Calculated properties

According to OFR2, Ru3Ir (space group P63/mmc) has a calculated electronic band gap of 0.00 eV.
According to rVV10, ZrSnS2TeSe (space group Pm) ((1,1) superlattice) has a formation energy from the elements of -0.83 eV per atom.
According to PET-OMat-S (machine-learned potential), Ta3Ni2 (space group I4/mmm) has an elastic stiffness coefficient c44 of 82.73 GPa and a Hill-averaged Poisson ratio of 0.398.
At the HLE17 level, ordered Zr0.5Hf0.5O2 (space group I4_1/a) (remark: doubtful: a label or description may not fit the structure that was computed) shows a median of the energy distribution of optical transitions of 8.549 eV.
At the WC level, KNaNb2O6 (space group P4mm) (1 + 1 superlattice) shows a calculated electronic band gap of 1.55 eV.
According to PBEsol, the Co-Ni-Pt compound Co4NiPt (space group P2_1/m) ((4,4) superlattice) has a density of electronic states g(E) within roughly 0.4 eV on either side of the Fermi level of 1.125 states/eV per atom, a spin polarisation in the vicinity of the Fermi level of -56.98 % and a highest spin moment of any atom of 1.711 μ_B.
According to PBEsol, the Y-Cr-Fe-In compound Y2CrFeIn (space group Pmmm) ((1,1) superlattice) has a density of electronic states g(E) within roughly 0.4 eV on either side of the Fermi level of 0.973 states/eV per atom, a VRH shear modulus G of 39.05 GPa, an E_VRH of 101.6 GPa, a Hill-averaged Poisson ratio of 0.301, a polycrystalline P-wave velocity of 4.593 km s⁻¹ and a polycrystalline shear wave velocity of 2.452 km s⁻¹.
At the HSE06+D3 level, a 2D slab of scandium selenide (Sc2Se3) (parallel-stacked bilayer with Se directly above non-interfacial Se) shows a unit cell dimension a of 3.858 angstrom, a mean nearest-neighbour (NN) spacing of 2.647 angstrom, a geometric thickness (center to center of the outermost atoms) of 15.76 angstrom and a spacing d between monolayer centers in the bilayer of 9.528 angstrom.
At the r2SCAN level, InBiTeSe (space group R3m) ((1,1) superlattice) shows a VRH shear modulus G of 21.07 GPa, an E_VRH of 51.77 GPa, a Hill-averaged Poisson ratio of 0.228, a polycrystalline P-wave velocity of 2.911 km s⁻¹, a polycrystalline shear wave velocity of 1.727 km s⁻¹ and an elastic-constant Debye temperature TD of 181.0 K.
At the MACE-MPA-0 (machine-learned potential) level, the Ba-Au-Ga compound BaAu3Ga (space group I4mm) shows a formation energy from the elements of -0.57 eV per atom.
At the r2SCAN level, Sr2Ca4SeTe5 (space group C2/m) shows an average volume per atom of 33.2 A^3/atom.
At the r2SCAN level, the Fe-Co-Al compound FeCo2Al (space group Fm-3m) shows an average volume per atom of 11.3 A^3/atom.